DFT results

GGA-PBE run on NaFeO2 [C2/m], Cd substituting for Fe, 1 in 8 (remark: doubtful) finished: substitution energy = 0.95 eV
PBEsol+D3(BJ) run on In3GaSe2S2 [P3m1], Al substituting for Ga, under -3% of biaxial strain in the (0001) plane, 1 in 4 (remark: doubtful: it includes the strain energy of another functional's geometry) finished: substitution energy = -0.22 eV
MS2 run on HfSiO4 [F-43m], Ga substituting for Si, 1 in 4 (remark: doubtful: it includes the strain energy of another functional's geometry) finished: substitution energy = 6.01 eV
GGA-PBE run on InGaAlSb3 [P3m1], point defect Zn_In, 1 in every 4, with +1% equibiaxial strain parallel to (0001) in the ordered crystal's frame finished: substitution energy = 0.33 eV
GGA-PBEsol run on Pt6TiSi2 [P3], point defect As_Si (site 1 of 2), substituted fraction x = 1/6 finished: substitution energy = 1.42 eV
DFT-LDA run on Ge3Si [P3m1], As substituting for Si (site 2 of 2), 1 in 8 (remark: doubtful: it includes the strain energy of another functional's geometry) finished: substitution energy = 0.33 eV
MS2 run on zirconium sulfocarbide MAX phase, point defect Se_S, substituted fraction x = 1/8 (remark: doubtful: it includes the strain energy of another functional's geometry) finished: substitution energy = 0.73 eV
GGA-PBE run on LaCu2Si2 [I4/mmm], point defect As_Si, substituted fraction x = 1/10 finished: substitution energy = -0.34 eV
AM05 run on Hf3ZrC3N [R3m], point defect Cl_C (site 3 of 3), substituted fraction x = 1/12 (remark: doubtful: it includes the strain energy of another functional's geometry) finished: substitution energy = 1.93 eV
GGA-PBEsol run on HfSiC2 [Cm], point defect Al_Si (site 1 of 4), substituted fraction x = 1/12 finished: substitution energy = 0.70 eV
r2SCAN+rVV10 run on Sn3S5Se [P3m1], point defect As_S (site 5 of 5), substituted fraction x = 1/20 (remark: doubtful: it includes the strain energy of another functional's geometry) finished: substitution energy = 2.26 eV
PET-OMat-S (machine-learned potential) run on Zn3Al5 [P2/m], Ga substituting for Zn (next to 8 Al and 4 Zn), 1 in 12 finished: substitution energy = 0.05 eV
PET-OMat-S (machine-learned potential) run on ZrNi4Sn [F-43m], point defect Ga_Sn, substituted fraction x = 1/4 finished: substitution energy = -0.28 eV
WC run on ordered Mg0.5Zn0.5Se [P3m1], point defect As_Se (next to 1 Mg and 3 Zn), substituted fraction x = 1/18 (remark: doubtful: it includes the strain energy of another functional's geometry) finished: substitution energy = 2.35 eV
PBE+D3(BJ) run on ZnS [R3m], Br substituting for S, under -1% of biaxial strain in the (111) plane, 1 in 16 (remark: doubtful: it includes the strain energy of another functional's geometry) finished: substitution energy = 2.24 eV
r2SCAN meta-GGA run on chalcopyrite silver aluminum ditelluride, point defect In_Al, substituted fraction x = 1/10 finished: substitution energy = 0.30 eV